First-principles data

When Hg2SiS4 [I-42m] is calculated with MACE-MPA-0 (machine-learned potential), the elastic constant C11 is 23.74 GPa, the elastic constant C12 is 51.16 GPa, the elastic constant C13 is 31.60 GPa, the elastic constant C33 is 40.59 GPa and the elastic constant C44 is 20.12 GPa.